Computed values

polar o-phase (Pca21) HfO2 (101) film with 8 layers of metal ions and vacuum on both sides, polar axis ∥ c, double-sided HCl adsorption at 1 per 36 Å² per face by PBEsol on r2SCAN+rVV10 geometries (remark: not checked against measurements; includes the effect of the field from its faces' net charge; it may have no barrier to the lower form; only metastable) -> slab energy in excess of the bulk crystal and free HCl at 0 K, divided by the total area of both surfaces 0.814 J/m², energy above the monoclinic bulk (space group P21/c), with HCl referenced to the free molecule at 0 K 291.3 meV per cation, mean HCl uptake energy per molecule, relative to the adsorbate-free film (negative if downhill) -2.625 eV
a free-standing (001) film of 6 cation layers cut from polar orthorhombic (Pca21) ZrO2, polar axis c, with 1 × (3 O replaced by 2 N) on each face per 27 Å² cell, faces named by its polarization as cut by r2SCAN on r2SCAN+rVV10 geometries (remark: not checked against measurements; the film left that phase as it relaxed, and what it became depends on the search) -> excess energy normalised to surface area, averaged over both sides, taking the crystal and free NH3 and H2O at 0 K as zero 4.821 J/m², E_form referenced to monoclinic P21/c bulk and free molecular NH3 and H2O at 0 K 1388.7 meV per cation, vacuum level difference between the polar faces (positive minus negative) 0.52 eV